Simulation summary

According to r²SCAN+rVV10, Ge substituting for Sn in Ta2SnO6 in C2/c (1 in 4) has a substitution energy E_sub of 0.58 eV.

At the MEAM (force field) level, the (100) surface of Co3Cu4 in I4mm (6.2 Å film) shows a surface energy of 1.67 J/m².

At the r²SCAN level, Cd substituting for In (site 2 of 3) in ScIn6AlN8 in C2/m (1 in 12) shows a length of lattice vector a of 21.27 angstrom, a b lattice parameter of 3.229 angstrom, a c lattice constant of 5.595 angstrom, a ⟨dNN⟩ (dopant site, 6-fold coordination) of 2.367 angstrom and a ΔV_atom/V_atom of 0.283 %.

At the LDA level, a (001)-oriented surface of monoclinic InKGe2O6 in C2/c (t_film = 10.9 Å) shows a computed Eg of 1.27 eV.

According to LDA, F substituting for N (next to 2 Hf, 3 Nb and 1 Zr) in HfZrNb2N4 in C2/m (12.5% F) has a density of states within about 0.4 eV of the Fermi energy of 0.331 states/eV per atom.

At the r²SCAN+D3(BJ)-ATM level, orthorhombic Al3Ir2La in Cmcm shows a density of states within about 0.4 eV of the Fermi energy of 0.434 states/eV per atom.

At the HSE level, Y substituting for Cd in chalcopyrite CdSnAs2 in I-42d (1 in 8) (remark: doubtful: it includes the strain energy of another functional's geometry) shows a substitution energy E_sub of -0.86 eV.

At the HISS level, a (100)-oriented surface of tetragonal Cd5SSe4 in I-4m2 (t_film = 4.3 Å) shows an electron affinity (EA) of 3.47 eV.

At the HISS+SOC level, a (010)-oriented surface of orthorhombic AgSbSe in Pnma (t_film = 4.3 Å) shows an ionisation energy of 5.47 eV.

At the r²SCAN level, a zirconium-on-strontium substitution (Zr(Sr)) in cubic perovskite strontium germanate (1 of 8 replaced) (remark: doubtful: the result may have an error that comes from the set-up or the analysis) shows a ⟨dNN⟩ (dopant site, 12-fold coordination) of 2.565 angstrom.

At the rVV10 level, an atomically thin sheet of 16H polytype of cadmium(II) iodide in P63mc (2L) shows an electron affinity (EA) of 4.22 eV.

At the r²SCAN+SOC level, the (110) surface of Sc5PdGa4 in P4/mmm (9.4 Å film) shows a WF of 3.82 eV.